First-principles data

* Ca3AgSi3(20-1) surface (C2/m, No. 12): r2SCAN adsorption energy of intact NH3 (r²SCAN) -0.86 eV
* AlSiCN (Pmn21): r2SCAN V/N 10.4 Å³/atom